[r²SCAN] Nb2C in Pnma: 400–700 nm absorption cross section per volume of a sphere in water in the small-particle limit = 11 μm²/μm³, 700–1350 nm absorption cross section per volume of a sphere in water in the small-particle limit = 4.0 μm²/μm³
[r²SCAN] RhCu in P4/nmm: 400–700 nm absorption cross section per volume of a sphere in water in the small-particle limit = 10 μm²/μm³, 700–1350 nm absorption cross section per volume of a sphere in water in the small-particle limit = 2.4 μm²/μm³
[r2SCAN+rVV10] Sr2IrP in Amm2: 400–700 nm absorption cross section per volume of a sphere in water in the small-particle limit = 16 μm²/μm³, 700–1350 nm absorption cross section per volume of a sphere in water in the small-particle limit = 4.8 μm²/μm³
[r²SCAN] Zr4MoC5 in R-3m: 400–700 nm absorption cross section per volume of a sphere in water in the small-particle limit = 14 μm²/μm³, 700–1350 nm absorption cross section per volume of a sphere in water in the small-particle limit = 5.8 μm²/μm³
[r²SCAN] Sc2AgSi2 in P4/mbm: 400–700 nm absorption cross section per volume of a sphere in water in the small-particle limit = 16 μm²/μm³, 700–1350 nm absorption cross section per volume of a sphere in water in the small-particle limit = 7.1 μm²/μm³
[r²SCAN] Fe2RhCu in I4/mmm: 400–700 nm absorption cross section per volume of a sphere in water in the small-particle limit = 14 μm²/μm³, 700–1350 nm absorption cross section per volume of a sphere in water in the small-particle limit = 4.6 μm²/μm³
[r²SCAN] Y5PtSe4 in I4/mmm: 400–700 nm absorption cross section per volume of a sphere in water in the small-particle limit = 28 μm²/μm³, 700–1350 nm absorption cross section per volume of a sphere in water in the small-particle limit = 13 μm²/μm³
[r²SCAN] Ni2B in Fm-3m: 400–700 nm absorption cross section per volume of a sphere in water in the small-particle limit = 18 μm²/μm³, 700–1350 nm absorption cross section per volume of a sphere in water in the small-particle limit = 5.2 μm²/μm³
[r2SCAN+U] SrCaTiNbO6 in F-43m: 400–700 nm absorption cross section per volume of a sphere in water in the small-particle limit = 1.9 μm²/μm³, 700–1350 nm absorption cross section per volume of a sphere in water in the small-particle limit = 35 μm²/μm³
[r²SCAN] CaLaRh2As2 in Imm2: 400–700 nm absorption cross section per volume of a sphere in water in the small-particle limit = 22 μm²/μm³, 700–1350 nm absorption cross section per volume of a sphere in water in the small-particle limit = 6.5 μm²/μm³
[r²SCAN] IrCu5Zn6 in Cmmm: 400–700 nm absorption cross section per volume of a sphere in water in the small-particle limit = 21 μm²/μm³, 700–1350 nm absorption cross section per volume of a sphere in water in the small-particle limit = 2.7 μm²/μm³
[r²SCAN] YGaSn in I41md: 400–700 nm absorption cross section per volume of a sphere in water in the small-particle limit = 15 μm²/μm³, 700–1350 nm absorption cross section per volume of a sphere in water in the small-particle limit = 5.1 μm²/μm³
[r²SCAN] LaMgCuGa2 in I-4m2: 400–700 nm absorption cross section per volume of a sphere in water in the small-particle limit = 18 μm²/μm³, 700–1350 nm absorption cross section per volume of a sphere in water in the small-particle limit = 6.7 μm²/μm³
[r²SCAN] TiRuRhGa in F-43m: 400–700 nm absorption cross section per volume of a sphere in water in the small-particle limit = 6.7 μm²/μm³, 700–1350 nm absorption cross section per volume of a sphere in water in the small-particle limit = 2.5 μm²/μm³
[r²SCAN] Pd7AgP2 in I4/mmm: 400–700 nm absorption cross section per volume of a sphere in water in the small-particle limit = 19 μm²/μm³, 700–1350 nm absorption cross section per volume of a sphere in water in the small-particle limit = 5.6 μm²/μm³
[r²SCAN] Sr2Ag4Zn3Sn in P-4m2: 400–700 nm absorption cross section per volume of a sphere in water in the small-particle limit = 25 μm²/μm³, 700–1350 nm absorption cross section per volume of a sphere in water in the small-particle limit = 3.5 μm²/μm³
[r²SCAN] BaPd2P2 in P4/mmm: 400–700 nm absorption cross section per volume of a sphere in water in the small-particle limit = 22 μm²/μm³, 700–1350 nm absorption cross section per volume of a sphere in water in the small-particle limit = 14 μm²/μm³
[r²SCAN] TaCo4Pd in F-43m: 400–700 nm absorption cross section per volume of a sphere in water in the small-particle limit = 12 μm²/μm³, 700–1350 nm absorption cross section per volume of a sphere in water in the small-particle limit = 3.8 μm²/μm³
[r²SCAN] NdNi9Si2 in I41/amd: 400–700 nm absorption cross section per volume of a sphere in water in the small-particle limit = 17 μm²/μm³, 700–1350 nm absorption cross section per volume of a sphere in water in the small-particle limit = 3.4 μm²/μm³
[r²SCAN] CaIrGa3Al in Pmma: 400–700 nm absorption cross section per volume of a sphere in water in the small-particle limit = 9.1 μm²/μm³, 700–1350 nm absorption cross section per volume of a sphere in water in the small-particle limit = 4.6 μm²/μm³
[r²SCAN] Rh5GeSi2 in Pbam: 400–700 nm absorption cross section per volume of a sphere in water in the small-particle limit = 14 μm²/μm³, 700–1350 nm absorption cross section per volume of a sphere in water in the small-particle limit = 4.4 μm²/μm³
[r²SCAN] Ti6CN in C2/m: 400–700 nm absorption cross section per volume of a sphere in water in the small-particle limit = 15 μm²/μm³, 700–1350 nm absorption cross section per volume of a sphere in water in the small-particle limit = 5.2 μm²/μm³
[r²SCAN] Cu3Ag in P-1: 400–700 nm absorption cross section per volume of a sphere in water in the small-particle limit = 31 μm²/μm³, 700–1350 nm absorption cross section per volume of a sphere in water in the small-particle limit = 0.75 μm²/μm³
[r²SCAN] Sc3ZrSn2C2 in P3m1: 400–700 nm absorption cross section per volume of a sphere in water in the small-particle limit = 16 μm²/μm³, 700–1350 nm absorption cross section per volume of a sphere in water in the small-particle limit = 5.0 μm²/μm³